First-principles data

Compound & Symmetry & Case & Theory & Remark & Result \\
\hline
ordered SnSe$_{0.5}$S$_{0.5}$ & P2$_1$/m & 300 K & r2SCAN+rVV10 & - & median group velocity of heat-carrying phonons along the direction of lowest thermal conductivity 1.1 km s⁻¹; τ$_{median}$ of heat carriers along the axis of smallest κ 15 ps \\
Ba$_2$SiSe$_2$S$_2$ & P2$_1$/m & 300 K & r2SCAN+rVV10 & - & κ$_L$ along a 0.45 W/m·K; κ$_L$,b 0.53 W/m·K; κ$_{lat}$ (c axis) 0.56 W/m·K \\
SbTeI (antimony telluroiodide) & C2/m & conduction electrons & HSE06 with spin–orbit coupling & - & thermoelectric power at 600 K and a carrier density of 1e+18 cm⁻³ -488 uV/K; thermoelectric power at 600 K and a carrier density of 1e+19 cm⁻³ -292 uV/K; thermoelectric power at 600 K and a carrier density of 1e+20 cm⁻³ -124 uV/K; thermoelectric power at 600 K and a carrier density of 1e+21 cm⁻³ -40 uV/K \\
HfAuIn & F$\bar{4}$3m & - & HSE06 with spin–orbit coupling & - & intrinsic electron or hole concentration at 300 K 2.1e+15 cm^-3; intrinsic electron or hole concentration at 600 K 8.2e+17 cm^-3; intrinsic electron or hole concentration at 900 K 7.8e+18 cm^-3 \\
CrTi$_2$S$_6$ & C2/m & 600 K & r2SCAN+rVV10 & metallic, and in good metals electrons carry most of the heat; the lattice part leaves out scattering by electrons, so may be too high & κ$_L$ along a 3.3 W/m·K; κ$_L$,b 6.6 W/m·K; κ$_{lat}$ (c axis) 2.6 W/m·K \\
Mg2SnF6 & P-31m & at 300 K & r²SCAN & - & cutoff frequency for 50% of the phonon heat transport in 100 nm grains 87 1/cm; cutoff frequency for 90% of the phonon heat transport in 100 nm grains 297 1/cm \\
LaI$_3$ (lanthanum triiodide) & Cmcm & 600 K & r2SCAN+rVV10 & - & lattice thermal conductivity κ$_L$ 0.71 W/m·K; κ$_{lat}$ without phonon-isotope scattering 0.71 W/m·K; κ$_L$ at 100 nm grain size 0.62 W/m·K; lattice thermal diffusivity 0.67 mm²/s; C$_V$ per unit volume 1.06 MJ/(m³ K); heat-capacity-weighted anharmonic linewidth (% of frequency) 5.3 \\
Cu$_2$HgSnSe$_3$S & Cm & conduction electrons & r2SCAN with spin–orbit coupling & The undoped crystal's own electrons and holes change the coefficient by 10 μV/K or more up to 10¹⁸ per cm³ at 300 K, up to 10¹⁹ at 600 K and up to 10²⁰ at 900 K, and the second set's often at heavier doping and lower temperature too. Those values hang on the gap, and on giving electrons and holes the same relaxation time. r2SCAN can close a real gap. HSE06 gives these bands a gap of 0.40 eV & thermoelectric power at 300 K and a carrier density of 1e+18 cm⁻³ -68 uV/K; thermoelectric power at 300 K and a carrier density of 1e+19 cm⁻³ -72 uV/K; thermoelectric power at 300 K and a carrier density of 1e+20 cm⁻³ -54 uV/K \\
coesite (SiO2) & C2/c & at 600 K & r²SCAN & - & cutoff frequency for 50% of the phonon heat transport in 100 nm grains 128 1/cm; cutoff frequency for 90% of the phonon heat transport in 100 nm grains 583 1/cm \\
Cu2ZnSiSe2S2 & C2 & - & r2SCAN with spin–orbit coupling & - & S (undoped, 900 K) -484 uV/K \\
NaCoF3 & Cmcm & - & r2SCAN+U & - & max. phonon frequency 521 1/cm; highest Γ-point LO phonon wavenumber 521 1/cm; arithmetic mean of the phonon frequencies 248 1/cm; Debye temp. (from avg. phonon frequency) 476 K; largest frequency gap in the phonon band structure 0 1/cm; E$_{ZPE}$ 46.2 meV atom⁻¹ \\
Zn$_3$InAlSe$_6$ & R3 & conduction electrons & HSE06 with spin–orbit coupling & - & thermoelectric power at 900 K and a carrier density of 1e+18 cm⁻³ -423 uV/K; thermoelectric power at 900 K and a carrier density of 1e+19 cm⁻³ -232 uV/K; thermoelectric power at 900 K and a carrier density of 1e+20 cm⁻³ -88 uV/K \\